Calculated properties

formula & symmetry & case & theory & remark & elastic strain energy [meV/atom] & stress along the uniaxial loading direction (positive for tension) [GPa] \\
\hline
Au & Fm-3m & -1.2% uniaxial strain along [110] & LDA & doubtful: the k-mesh, or the interpolation on it, may be too coarse & 0.410 & -1.214 \\